| Compound | Symmetry | Case | Functional | Remark | Electronic density of states near the Fermi level (within about 0.4 eV) [states/eV per atom] |
|---|---|---|---|---|---|
| As1 Pt5 Y1 | P4/mmm | - | GGA-PBEsol | - | 0.256 |
| Mg2PdZn5 | I4/mmm | Cu substituting for Mg, 1 in 8 | HSEsol | doubtful: the k-mesh, or the interpolation on it, may be too coarse | 0.221 |